{"compound": "RbCrS2O8", "space_group": "P-3", "system": "oxygen-site hydrogen (H_O) (4-fold site), 1 of 24 replaced", "method": "EV93", "calculated widest gap near the Fermi level [eV]": 1.749, "calculated gap between filled and empty levels [eV]": 0.000}
{"compound": "ScCoC2(100) surface", "space_group": "P4/nmm", "system": "8.3 Å thin film", "method": "HSE06", "work function [eV]": 3.7}
{"compound": "BaSr3Hf2Se8", "space_group": "Pm", "method": "MACE-MPA-0+D3(BJ) (machine-learned potential)", "highest zone-centre vibration of the computed cell [cm⁻¹]": 257.1}
{"compound": "osmium tetrachloride", "space_group": "Cmmm", "method": "r2SCAN+D3(BJ)-ATM", "largest spin moment on one atom [μB]": 1.192}
{"compound": "Fe2NiAs", "space_group": "I4/mmm", "method": "r2SCAN", "calculated band gap [eV]": 0.0}
{"compound": "Al3GaTeSeS2", "space_group": "Pm", "method": "AM05", "hole mass (harmonic mean over directions) [m_e]": 0.945}
{"compound": "Co3PtNi2", "space_group": "C2/m", "system": "(110) surface, 9.7 Å film", "method": "LDA", "density of states within about 0.2 eV of the Fermi level [states/eV per atom]": 1.464, "spin polarisation near the Fermi level [%]": -73.29, "largest spin moment on one atom [μB]": 1.987}
{"compound": "CuGa2AsTe2(100) surface", "space_group": "I-4m2", "system": "10.4 Å thin film", "method": "PET-MAD-S 1.6 (machine-learned potential)", "surface energy [J/m²]": 0.5}